formula; symmetry; system; functional; remark; surface energy σ [J/m2]
Cd5 S2 Se3; #160; (11-20) surface plane, 8.5 Å film; rev-vdW-DF2; doubtful: it includes the strain energy of another functional's geometry; 0.43
Ga4 La1 Sc2; #71; (100) surface plane, 6.1 Å film; DFT-PBEsol; -; 1.37
Au3 Cu7; #12; (100) surface plane, 19.9 Å film; PET-OMat-S (machine-learned potential); -; 1.31
Ga2 In3 P4 Sb1; #160; (11-20) surface plane, 8.2 Å film; DFT-PBEsol; -; 0.50
Sc3ZrPd2; P4/mmm; (101) surface, 12.6 Å film; DFT-PBEsol; -; 1.70
HfTiNbPd; P4mm; (110) surface, 6.9 Å film; r2SCAN+D3(BJ)-ATM; -; 2.29
Au1 Ca2 Pt1; #11; (010) surface plane, 6.6 Å film; DFT-HSE06; doubtful: it includes the strain energy of another functional's geometry; 0.85
B1 Pt1 V1; #63; (001) surface plane, 4.4 Å film; DFT-r2SCAN; -; 2.94
Ag1 Cl3 Mg1; #148; (11-20) surface plane, 13.0 Å film; DFT-PBEsol; -; 0.23
Ga1 Hf1 Ti1 Zn1; #119; (100) surface plane, 8.2 Å film; PET-OMAD-S (machine-learned potential); -; 1.73
Ag1 Mg1 Sr1 Zn1; #160; (11-20) surface plane, 4.7 Å film; DFT-PBEsol; -; 0.74
Ca1 Ni1 Sr1 Zn1; #160; (11-20) surface plane, 8.3 Å film; r2SCAN+rVV10; -; 0.82
Nb1 O5 V1; #129; (100) surface plane, 6.8 Å film; DFT-r2SCAN; -; 0.64
Os2B3; P63/mmc; (10-10) surface, 5.1 Å film; DFT-PBEsol; -; 2.95
C4 Hf2 Nb1 W1; #12; (010) surface plane, 7.9 Å film; DFT-HSE06; doubtful: it includes the strain energy of another functional's geometry; 3.31
Br1 Cl5 Cs2 Ge1; #107; (100) surface plane, 14.7 Å film; r2SCAN+SOC; doubtful: it includes the strain energy of another functional's geometry; 0.12
Hf2NiGe2; C2/m; (001) surface, 8.5 Å film; DFT (LDA); doubtful: it includes the strain energy of another functional's geometry; 2.17
Al3 Cu4 W1; #123; (110) surface plane, 7.8 Å film; DFT-HSE06; doubtful: it includes the strain energy of another functional's geometry; 1.25
Al1 Sr1; #166; (11-20) surface plane, 11.2 Å film; PET-OMAD-S (machine-learned potential); -; 0.67
C2 Ga2 Mo1 Ta3; #156; (11-20) surface plane, 6.2 Å film; DFT-HSE06; doubtful: it includes the strain energy of another functional's geometry; 2.71
Au1 Ca1 Ga1; #12; (001) surface plane, 10.7 Å film; DFT-PBEsol; -; 0.70
Cd1 O2 Zn1; #33; (010) surface plane, 10.3 Å film; MACE-MPA-0+D3(BJ) (machine-learned potential); -; 1.04
Bi1 F1 O3 S1; #11; (100) surface plane, 9.1 Å film; DFT-PBEsol; -; 0.18
SrMg2InSn; I4mm; (100) surface, 9.3 Å film; DFT-r2SCAN; -; 0.83